Calculated properties

crystal; system; theory; remark; relative energy ΔE (reference: AbC AcB stacking) [meV per unit cell]; perpendicular distance between facing atomic planes of neighbouring layers [Å]
ZrSSe(S-Zr-Se)/PtSe2, halfway between AbC AcB and AbC BaC, ZrSSe on top and its atoms listed from the bottom; atomic planes listed from the bottom, A/B/C for anions, layers strained to share one in-plane unit cell; rev-vdW-DF2; "not checked against measurements; sensitive to the choice of valence shells"; 5.10; 3.097